Computed values

With HSE, we obtain for Li$_2$KP [R$\bar{3}$m] an electron effective mass of 0.27 electron masses.
Calculations on Nb$_2$KRbO$_6$ [I4mm] with GGA-PBEsol (remark: doubtful) yield an electron effective mass of 0.40 electron masses.
Calculations on Sr$_3$As$_2$ [P$\bar{3}$m1] with AM05 yield an electron effective mass of 0.43 electron masses.
Calculations on Au3NbTe4 [P-43m] with mBJ (remark: doubtful) yield an electron effective mass of 1.16 electron masses.
With GGA-PBEsol, we obtain for ZrSi2C3 [P3m1] an electron effective mass of 0.58 electron masses.
Calculations on RuFrF$_6$ [R$\bar{3}$] with r2SCAN+rVV10 (remark: doubtful) yield an electron effective mass of 5.28 electron masses.
With rVV10, we obtain for Sb4Te4I3Cl [Cm] an electron effective mass of 0.19 electron masses.
Calculations on Al$_4$ScCuO$_8$ [R3m] with TM yield an electron effective mass of 0.47 electron masses.
Calculations on ordered Zn$_{0.5}$Cd$_{0.5}$At$_2$ [I$\bar{4}$] (1 + 1 superlattice) with rev-vdW-DF2 yield an electron effective mass of 0.18 electron masses.
With GGA-PBEsol, we obtain for AlGaHgTe$_3$Se [P1] (remark: doubtful) an electron effective mass of 0.16 electron masses.
With SOGGA, we obtain for Cd$_7$S$_4$Te$_3$ [Imm2] an electron effective mass of 0.08 electron masses.
Calculations on K$_2$H$_2$Se [C2/c] with SCAN+rVV10 (remark: doubtful) yield an electron effective mass of 0.62 electron masses.